Calculated properties

PBEsol gives a 5-atom Mn cluster on the bare RuO2(110) surface (most stable structure that is 3D or stands on the surface) (remark: the slab's magnetism may be an artefact) a smallest Mn-Mn separation within the cluster of 2.32 Å, a shortest distance to a surface O atom of 1.81 Å, a net Bader charge of the cluster of 3.14 e, a sum of the Hirshfeld spin moments of the cluster atoms of 2.7 μB and a cluster adhesion energy referenced to the unrelaxed gas-phase cluster in its supported shape (positive means bound) of 12.64 eV.
r2SCAN+rVV10 gives a 5-atom Mn cluster on the bare TaC(100) surface (lowest in energy among the flat-lying isomers) a smallest Mn-Mn separation within the cluster of 2.74 Å, a shortest distance to a surface C atom of 2.01 Å, a net Bader charge of the cluster of 1.44 e, a sum of the Hirshfeld spin moments of the cluster atoms of 4.6 μB and a cluster adhesion energy referenced to the unrelaxed gas-phase cluster in its supported shape (positive means bound) of 10.91 eV.
PBEsol predicts that a 4-atom Mn cluster on bare RuAl(110) (lowest heaped or upright form) has a smallest Mn-Mn separation within the cluster of 2.40 Å, a shortest distance to a surface Ru atom of 2.36 Å, a net Bader charge of the cluster of 0.43 e, a sum of the Hirshfeld spin moments of the cluster atoms of 6.2 μB and a cluster adhesion energy referenced to the unrelaxed gas-phase cluster in its supported shape (positive means bound) of 9.15 eV.